At the DFT-r2SCAN level, the Ti-V-Mo compound TiV5Mo2 (No. 139) shows a theoretical band gap of 0.00 eV.